adsorbed nickel cluster of 2 atoms on clean MgO(100), lowest form found, unreacted with the surface
functional: HSE06+D3(BJ)//r2SCAN+rVV10
remark: the same calculation in r2SCAN+rVV10 missed its lab check; the program warned about an electronic state
energy gain per atom on clustering of isolated adatoms (positive if clustering is favourable): 0.72 eV
binding energy of one atom to the rest of the adsorbed cluster, relative to an isolated adatom (positive if bound): 1.44 eV

diamond cubic Si (Fd-3m), interstitial N, in its lowest form at each charge
functional: DFT-r2SCAN
algebraically smallest eigenvalue of P$_{ij}$, the elastic dipole tensor, in the 0 charge state (positive if the crystal expands): -8.6 eV
P$_{2}$ (q = 0), elastic dipole tensor eigenvalue with P$_{1}$ ≤ P$_{2}$ ≤ P$_{3}$ (positive for expansion): 4.0 eV
largest principal value of the elastic dipole tensor in charge state 0 (positive for lattice expansion): 12.8 eV

amorphous form of InGaZnO$_{4}$, Zn atom (bonded to 3 O and 1 H; to 4 O without the defect; 1.75 Å from the defect) at an O vacancy holding one H (charge +1; as H on metal; the missing O was bonded to 2 Ga and 1 Zn; nearest metals Ga at 1.8 Å, Zn at 1.8 Å, Ga at 2.9 Å, Zn at 3.8 Å and Ga at 3.9 Å)
functional: LAK on r2SCAN geometries
remark: such values missed their lab check; a learned potential made the glass
⁶⁷Zn quadrupole coupling constant (C_Q): -26.3 MHz

α-cristobalite SiO2(101) with 4.9 single silanols per nm², N atom (in C4H15HfN2O3Si; bonded to 2 C and Si) of the adsorbed product of the step Hf-O-H* + SiH(NMe2)3 → Hf-O-SiH(NMe2)2* + HNMe2 (earlier: HfCl4 binds at O-H and loses Cl as HCl, then H2O replaces the grafted group's Cl with OH, releasing HCl (three times)), coverage 0.61 per nm²
functional: r2SCAN ΔSCF on r2SCAN+rVV10 geometries
remark: its lab check passed, but had no case like this; the product may have lower forms
N 1s binding energy (referenced to the vacuum level of the adsorbate-free surface, calibrated to one measured line): 404.31 eV

reaction Ru(cyclo[C(CH2CH2)CHCHCHCH])(EtCp)* → Ru(EtCp)* + cyclo[C(CH2CH2)CHCHCHCH]* on Ru(10-11)
functional: optB88-vdW//rev-vdW-DF2
remark: the same calculation in rev-vdW-DF2 missed its lab check
barrier height from the adsorbed reactant to the transition state: 0.11 eV

gaseous CH2F2, name: difluoromethane
functional: ωB97M-V//ωB97X-D3(BJ)
remark: unsure, as CCSD(T) disagrees
VIE: 13.12 eV

a free-standing (111) film of 8 cation layers cut from polar orthorhombic (Pca21) HfO2, polar axis c, with 4 H2O taken up on each face and 1 × (H⁺ taken off on the positive face and H⁺ added on the negative face) per 45 Å² cell
functional: r2SCAN+rVV10
remark: not checked against measurements
tensile (+) or compressive (−) surface stress along the cell's 7.11 Å axis: 0.84 N/m
surface stress τ transverse to the 7.11 Å unit-cell edge (τ > 0 tensile): 0.81 N/m
shear surface stress along the 7.11 Å cell edge (absolute value): 0.03 N/m

CHCHO* fragmentation step giving HCO* + CH* on an Mo(111) slab
functional: rev-vdW-DF2
remark: this method missed its lab check
barrier height from the adsorbed reactant to the transition state: 0.71 eV

[SeO$_{2}$(OH)$_{2}$] in water, tetrahedral, singlet
functional: B3LYP-D4/C-PCM with no outer waters
distance from the most positive H to its bonded O atom: 0.981 Å
E$_{ZPE}$: 88.1 kJ/mol
Se coordination number: 4